r²SCAN run on La3PtCu in C2/m finished: formation energy from the elements = -0.56 eV per atom
PET-OMAD-S (machine-learned potential) run on TaAu5 in C2/m finished: formation energy from the elements = -0.03 eV per atom
r²SCAN+SOC run on Cd5S2Te3 in Imm2 (remark: doubtful: it includes the strain energy of another functional's geometry) finished: formation energy from the elements = -0.64 eV per atom
AM05 run on Cs3Rb2AuBi2 in R-3m (remark: doubtful: it includes the strain energy of another functional's geometry) finished: formation energy from the elements = -0.38 eV per atom
PBEsol run on Nb2TiMoC4 in I-4m2 finished: formation energy from the elements = -0.56 eV per atom
HSE06 run on Sc5CuSe5S3 in Cm finished: formation energy from the elements = -1.81 eV per atom
r²SCAN-L run on Sc2BiSbS4 in C2 finished: formation energy from the elements = -1.35 eV per atom
RPA@r²SCAN run on HfTi3N in Amm2 finished: formation energy from the elements = -0.73 eV per atom
PBEsol run on Mo2MnV2Co in C2/m finished: formation energy from the elements = -0.07 eV per atom
OFR2 run on Ru2P3N in Pm finished: formation energy from the elements = -0.33 eV per atom
PET-MAD-S 1.6 (machine-learned potential) run on Mg4CdHg5S2Se8 in Pm finished: formation energy from the elements = -0.80 eV per atom
SevenNet-0 (machine-learned potential) run on Cu3Ga3S2O4 in P-1 finished: formation energy from the elements = -0.96 eV per atom
PBEsol run on AuBiO2 in P21/m finished: formation energy from the elements = -0.77 eV per atom
r²SCAN+D3(BJ) run on HfTi2SiO8 in Cmm2 finished: formation energy from the elements = -3.27 eV per atom
MACE-MPA-0 (machine-learned potential) run on NbCoCuIn in F-43m finished: formation energy from the elements = 0.00 eV per atom
MACE-MPA-0 (machine-learned potential) run on CaCr2B6 in Immm finished: formation energy from the elements = -0.43 eV per atom